First-principles data

We ran HISS on the V_{O}[0] defect in Fr4IrO4 (C2/m, monoclinic) (36-atom cell) (remark: not the ground state) and found that its computed energy gap between occupied and unoccupied states is 1.611 eV, its total spin magnetic moment of the cell is 10 μ_B and its highest spin moment of any atom is 1.509 μ_B.
We ran DD-r2SCANH on the O_{i}[0] defect in YCd2BiO6 (R3, rhombohedral) (30-atom cell) and found that its computed energy gap between occupied and unoccupied states is 2.762 eV.
When a neutral Pb vacancy (next to 1 Se and 5 Te) in Pb2CdSeTe2 (C2/m) (36-atom cell) is calculated with DFT-r2SCAN, the computed energy gap between occupied and unoccupied states is 0.000 eV.
We ran DFT-PBEsol on the v_{V}[0] defect in VMo2CrO6 (R3, rhombohedral) (40-atom cell) and found that its computed energy gap between occupied and unoccupied states is 0.000 eV.
When the Ge_{As} defect in Li3YAs2 (C2/m, monoclinic) (1 in 8) is calculated with SOGGA, the computed energy gap between occupied and unoccupied states is 0.000 eV.
When Ag substituting for Zn (site 2 of 2) in MgZn4O5 (Immm) (1 in 20) is calculated with DFT-r2SCAN, the computed energy gap between occupied and unoccupied states is 0.392 eV.
When GaAl3N2P2 (P3m1, trigonal) is calculated with DFT-HSE06, the computed energy gap between occupied and unoccupied states is 0.051 eV.
We ran DFT-PBEsol on the V_{Te}[0] defect (site 1 of 4) in WMo3S4Te4 (Cm, monoclinic) (24-atom cell) and found that its computed energy gap between occupied and unoccupied states is 0.000 eV.